DFT results

compound & space group & system & method & result \\
\hline
MgCd₅Hg₂Te₈ & #6 & neutral tellurium-site vacancy (site 5 of 8), calculated in a cell of 32 atoms & AM05 & DOS within ~0.4 eV of EF 0.191 states/eV per atom \\
Nb₂MnFe₂Al & #63 & - & HSE06 & net magnetization 1.25 μ_B/atom \\